Calculated properties

When Pt₉Mn₂Mg (P4/mmm) is calculated with r²SCAN, the calculated energy gap is 0.00 eV.
We ran r²SCAN on Fe₂GdSi₂ (I4/mmm) and found that its 3p-projected electron count per Si site in the occupied bands is 3.1 and its occupied Si 3p band centre relative to E_F is -3.34 eV.